Calculated properties

SiF₃N(CH₃)₂ on Si-terminated NiSi₂(111) was studied in rev-vdW-DF2 (remark: this method missed its lab check), where its adsorption energy (negative if bound) equals -0.49 eV and its formation energy (against CH4(g), NH3(g), SiH4(g), HF(g) and H2(g)) equals -3.06 eV.